First-principles data

| Formula | Symmetry | Method | Result |
|---|---|---|---|
| orthorhombic K2CuNbS4 | Fddd | r2SCAN+rVV10 | ΔE(VB1–VB2) 0.36 eV |
| orthorhombic Ir2Te2BrCl | Pmm2 | r2SCAN+rVV10 | wavelength of the reflectance dip 480 nm; reflectance at the local minimum of the reflection spectrum 31 % |
| orthorhombic BiSbO4 | Cmcm | r2SCAN | conduction-band density-of-states effective mass 1.1 m₀; 300 K effective density of conduction-band states NC 2.8e+19 cm⁻³; spacing of the two lowest CBs 1.50 eV; hole effective mass mh* 1.6 m₀; hole density-of-states effective mass 3.7 m₀; effective DOS Nv (T = 300 K) 1.8e+20 cm⁻³ |
| hexagonal ScPt2In | P6_3/mmc | r2SCAN | first-neighbor distance r(Pt–Pt) 2.68 Å; distance between the nearest scandium and platinum atoms 2.72 Å; distance between the nearest platinum and indium atoms 2.83 Å |